Computed values

Ru3Co in C2/m
functional: PBEsol
formation energy: 0.15 eV/atom

GaAl3Pt4 in Im-3m
functional: rSCAN
remark: doubtful: it includes the strain energy of another functional's geometry
formation energy: -0.86 eV/atom